Calculated properties

Q³ α-cristobalite SiO₂(101) surface (4.9 SiOH nm⁻²), band of the Si-O stretch of OH bonded to Hf and Si (mixed with the motion of the slab's own bonds; one mode per cell) at the reacting site after the step B-O-H* + HfCl4 → B-O-HfCl3* + HCl (earlier: BCl3 binds at O-H and loses Cl as HCl, then H2O replaces the grafted group's Cl with OH, releasing HCl (twice)), cell covering 1.6 square nanometres / rev-vdW-DF2 (remark: such values missed their lab check in r2SCAN+rVV10; the product may have lower forms) / harmonic wavenumber: 861 cm-1